| compound | system | method | remark | result |
|---|---|---|---|---|
| adsorbed SiCl on the (111) surface of rhodium | 1.01 nm² cell | r²SCAN+rVV10//rev-vdW-DF2 | the slab's lower magnetic state isn't used | coverage-dependent average formation energy per adsorbate, θ = 1.0 nm⁻², relative to SiH<sub>4</sub>, HCl and H<sub>2</sub> in the gas phase -3.07 eV; coverage-dependent average formation energy per adsorbate, θ = 3.0 nm⁻², relative to SiH<sub>4</sub>, HCl and H<sub>2</sub> in the gas phase -3.12 eV; coverage-dependent average formation energy per adsorbate, θ = 4.0 nm⁻², relative to SiH<sub>4</sub>, HCl and H<sub>2</sub> in the gas phase -3.12 eV; coverage-dependent average formation energy per adsorbate, θ = 5.0 nm⁻², relative to SiH<sub>4</sub>, HCl and H<sub>2</sub> in the gas phase -3.11 eV; coverage-dependent average formation energy per adsorbate, θ = 6.0 nm⁻², relative to SiH<sub>4</sub>, HCl and H<sub>2</sub> in the gas phase -3.11 eV; coverage-dependent average formation energy per adsorbate, θ = 7.0 nm⁻², relative to SiH<sub>4</sub>, HCl and H<sub>2</sub> in the gas phase -3.09 eV |
| adsorbed layer of SiH on Si-terminated Mo<sub>5</sub>Si<sub>3</sub>(110) | 1.01 nm² cell | rev-vdW-DF2 | not checked against measurements | E<sub>f</sub> per adsorbate at 12.9 nm⁻² (average, referenced to SiH<sub>4</sub>(g) and H<sub>2</sub>(g)) -0.18 eV |
| adsorbed CN on the (111) surface of molybdenum | 1.2 nm² cell | RPBE//rev-vdW-DF2 | the surface itself rearranges; a forced packing, past saturation | coverage-dependent average formation energy per adsorbate, θ = 15.8 nm⁻², relative to CH<sub>4</sub>, NH<sub>3</sub> and H<sub>2</sub> in the gas phase 2.72 eV; coverage-dependent average formation energy per adsorbate, θ = 17.5 nm⁻², relative to CH<sub>4</sub>, NH<sub>3</sub> and H<sub>2</sub> in the gas phase 2.98 eV |
| an adlayer of atomic I on Si-terminated tetragonal MoSi2(112) | 1.24 nm² cell | rev-vdW-DF2 | not checked against measurements | ΔE<sub>f</sub> per adsorbate at 0.8 nm^-2 vs. I2(g), mean -1.60 eV; ΔE<sub>f</sub> per adsorbate at 1.6 nm^-2 vs. I2(g), mean -1.57 eV; ΔE<sub>f</sub> per adsorbate at 3.2 nm^-2 vs. I2(g), mean -1.52 eV; ΔE<sub>f</sub> per adsorbate at 4.8 nm^-2 vs. I2(g), mean -1.47 eV |
| N-terminated (10-11) surface of ε-phase TaN with a layer of adsorbed Cl atoms | 1.12 nm² cell | optB88-vdW//rev-vdW-DF2 | not checked against measurements; the surface itself rearranges | ΔE<sub>f</sub> per adsorbate at 10.7 nm^-2 vs. Cl<sub>2</sub>(g), mean -2.18 eV; ΔE<sub>f</sub> per adsorbate at 12.5 nm^-2 vs. Cl<sub>2</sub>(g), mean -1.83 eV |
| an adlayer of CN on Si-terminated NbSi2(10-12) | 1.53 nm² cell | optB88-vdW//rev-vdW-DF2 | not checked against measurements; lies above a mixture of thinner and denser layers in rev-vdW-DF2 | coverage-dependent average formation energy per adsorbate, θ = 7.8 nm⁻², relative to CH<sub>4</sub>, NH<sub>3</sub> and H<sub>2</sub> in the gas phase 2.28 eV |
| adlayer of TaCp on Al-terminated Al3Ta(110) | 1.86 nm² cell | optB88-vdW//rev-vdW-DF2 | not checked against measurements; lies above a mixture of thinner and denser layers in rev-vdW-DF2; the program warned about an electronic state | average formation energy per adsorbate at a coverage of 3.2 nm⁻², relative to bulk Ta and gas-phase CH<sub>4</sub> and H<sub>2</sub> 4.87 eV |
| Ni/Si-terminated NiSi(010) surface with an adsorbed CN layer (lattice constants b < a < c) | 1.16 nm² cell | RPBE//rev-vdW-DF2 | not checked against measurements; the surface itself rearranges; may be far too high, as forms that rebuild the surface were set aside | coverage-dependent average formation energy per adsorbate, θ = 13.9 nm⁻², relative to CH<sub>4</sub>, NH<sub>3</sub> and H<sub>2</sub> in the gas phase 3.54 eV |
| adsorbed Al(CH<sub>3</sub>) on the (111) surface of nickel | 0.85 nm² cell | optB88-vdW//rev-vdW-DF2 | not checked against measurements | average formation energy per adsorbate at a coverage of 9.4 nm⁻², relative to bulk Al and gas-phase CH<sub>4</sub> and H<sub>2</sub> -0.86 eV; average formation energy per adsorbate at a coverage of 10.6 nm⁻², relative to bulk Al and gas-phase CH<sub>4</sub> and H<sub>2</sub> -0.67 eV |
| N(CH<sub>3</sub>)<sub>2</sub> overlayer on the Al-terminated (110) face of γ-TiAl | 1.37 nm² cell | RPBE//rev-vdW-DF2 | not checked against measurements; the surface itself rearranges | coverage-dependent average formation energy per adsorbate, θ = 6.6 nm⁻², relative to CH<sub>4</sub>, NH<sub>3</sub> and H<sub>2</sub> in the gas phase 3.19 eV |
| adsorbed layer of I atoms on Al-terminated NiAl(100) | 1.0 nm² cell | rev-vdW-DF2 | not checked against measurements | ΔE<sub>f</sub> per adsorbate at 1.0 nm^-2 vs. I2(g), mean -2.23 eV; ΔE<sub>f</sub> per adsorbate at 2.0 nm^-2 vs. I2(g), mean -2.24 eV; ΔE<sub>f</sub> per adsorbate at 3.0 nm^-2 vs. I2(g), mean -2.23 eV; ΔE<sub>f</sub> per adsorbate at 4.0 nm^-2 vs. I2(g), mean -2.23 eV; ΔE<sub>f</sub> per adsorbate at 5.0 nm^-2 vs. I2(g), mean -2.17 eV; ΔE<sub>f</sub> per adsorbate at 6.0 nm^-2 vs. I2(g), mean -2.10 eV |
| I* adlayer on Si-terminated ZrSi<sub>2</sub>(021) (cell axes c < a < b) | 0.92 nm² cell | rev-vdW-DF2 | not checked against measurements | ΔE<sub>f</sub> per adsorbate at 1.1 nm^-2 vs. I2(g), mean -1.90 eV; ΔE<sub>f</sub> per adsorbate at 2.2 nm^-2 vs. I2(g), mean -1.87 eV; ΔE<sub>f</sub> per adsorbate at 3.3 nm^-2 vs. I2(g), mean -1.76 eV; ΔE<sub>f</sub> per adsorbate at 4.4 nm^-2 vs. I2(g), mean -1.66 eV; ΔE<sub>f</sub> per adsorbate at 5.5 nm^-2 vs. I2(g), mean -1.59 eV; ΔE<sub>f</sub> per adsorbate at 6.6 nm^-2 vs. I2(g), mean -1.51 eV |